gallium germanide Ga$_{6}$Ge$_{5}$ (#167), Al on the Ga site ($\mathrm{Al_{Ga}}$), on 1 of 36 sublattice sites by PBEsol → substitutional energy 0.00 eV
AsCu$_{3}$Te$_{4}$ (#31), Pb on the As site ($\mathrm{Pb_{As}}$), on 1 of 4 sublattice sites by PBEsol → substitutional energy -0.37 eV
Mo$_{3}$S$_{4}$Se$_{4}$Sn (#156), As on the S site ($\mathrm{As_{S}}$) (site 2 of 4), on 1 of 12 sublattice sites by LDA (remark: doubtful: it includes the strain energy of another functional's geometry) → substitutional energy 1.68 eV
palladium zinc phosphide Pd$_{8}$Zn$_{2}$P (#123), Al on the Zn site ($\mathrm{Al_{Zn}}$), on 1 of 8 sublattice sites by r²SCAN+D3(BJ) → substitutional energy -1.24 eV
AgCdAlTe3 (Cm), Na substituting for Cd, 1 in 6 by r²SCAN → substitutional energy -0.21 eV
SbSc$_{4}$Te$_{3}$ (#12), Se on the Te site ($\mathrm{Se_{Te}}$) (site 1 of 2), on 1 of 18 sublattice sites by PET-OMat-S (machine-learned potential) → substitutional energy -0.67 eV
L12 NbRu$_{3}$ (#221), Cd on the Ru site ($\mathrm{Cd_{Ru}}$), on 1 of 24 sublattice sites by SevenNet-0 (machine-learned potential) → substitutional energy 1.31 eV
Nb2PtSi2 (P4/mbm), Au substituting for Pt, 1 in 6 by r²SCAN → substitutional energy 1.70 eV
B2 AlNi (#221), Be on the Ni site ($\mathrm{Be_{Ni}}$), on 1 of 16 sublattice sites by HSE06 (remark: doubtful) → substitutional energy 1.50 eV
intermetallic Ba$_{3}$Ag$_{2}$ (#148), Au on the Ag site ($\mathrm{Au_{Ag}}$), on 1 of 12 sublattice sites by vdW-DF2 (remark: doubtful: it includes the strain energy of another functional's geometry) → substitutional energy -1.08 eV
niobium selenide Nb$_{5}$Se$_{4}$ (#87), Cl on the Se site ($\mathrm{Cl_{Se}}$), on 1 of 12 sublattice sites by HSE06 → substitutional energy 1.48 eV
intermetallic Ti$_{6}$PdIn (#200), Pt on the Pd site ($\mathrm{Pt_{Pd}}$), on 1 of 4 sublattice sites by HSE06 → substitutional energy -1.39 eV
intermetallic Sc$_{2}$AuAg$_{3}$ (#99), Cd on the Ag site ($\mathrm{Cd_{Ag}}$) (next to 5 Ag and 5 Sc), on 1 of 12 sublattice sites by MACE-MPA-0 (machine-learned potential) → substitutional energy 0.19 eV
intermetallic Ru$_{2}$Pt$_{3}$ (#166), Au on the Pt site ($\mathrm{Au_{Pt}}$) (next to 12 Pt), on 1 of 21 sublattice sites by PBEsol → substitutional energy 0.34 eV
stannite Cu$_{2}$SiTe$_{4}$Zn (#121), Mo on the Si site ($\mathrm{Mo_{Si}}$), on 1 of 5 sublattice sites by r²SCAN+rVV10 → substitutional energy 1.16 eV
indium gallium nitride InGa$_{3}$N$_{4}$ (#160), Cd on the In site ($\mathrm{Cd_{In}}$), on 1 of 4 sublattice sites by HSE06 (remark: doubtful: it includes the strain energy of another functional's geometry) → substitutional energy 2.61 eV
AuAg5 (P-62m), Zn substituting for Ag (next to 9 Ag and 3 Au), 1 in 30 by PET-OMat-S (machine-learned potential) → substitutional energy -0.22 eV
intermetallic V$_{3}$Cr$_{3}$Mn$_{2}$ (#47), Co on the Cr site ($\mathrm{Co_{Cr}}$) (next to 2 Cr and 6 V), on 1 of 12 sublattice sites by SOGGA (remark: doubtful: it includes the strain energy of another functional's geometry) → substitutional energy 4.31 eV
Ge$_{2}$SiSn (#26), Nb on the Sn site ($\mathrm{Nb_{Sn}}$) (site 2 of 2), on 1 of 8 sublattice sites by HSE06 (remark: doubtful: it includes the strain energy of another functional's geometry) → substitutional energy 2.29 eV
La2BiO2 (I4/mmm), Cd substituting for Bi, 1 in 5 by PBEsol → substitutional energy 1.18 eV
MoCo3Si5 (I-4m2), Ir substituting for Co (next to 8 Si), 1 in 12 by LDA (remark: doubtful: it includes the strain energy of another functional's geometry) → substitutional energy 0.23 eV
AuGeHf$_{4}$N$_{2}$ (#187), As on the Au site ($\mathrm{As_{Au}}$), on 1 of 4 sublattice sites by HSE06 (remark: doubtful: it includes the strain energy of another functional's geometry) → substitutional energy -0.28 eV
mercury zinc telluride Hg$_{3}$Zn$_{4}$Te$_{7}$ (#8), Al on the Zn site ($\mathrm{Al_{Zn}}$) (site 1 of 4), on 1 of 12 sublattice sites by SevenNet-0 (machine-learned potential) → substitutional energy 0.02 eV
Cd$_{7}$S$_{2}$Se$_{3}$Te$_{2}$ (#8), As on the Te site ($\mathrm{As_{Te}}$) (site 2 of 2), on 1 of 6 sublattice sites by r²SCAN+D4 → substitutional energy 1.33 eV